## Sr6In2Ga (space group Fmmm)
DFT (r2SCAN) results
energy width ΔE of the hyperbolic window: 0.00 eV
mean imaginary dielectric constant ε₂ due to interband transitions at wavelengths of 800 to 2500 nm: 28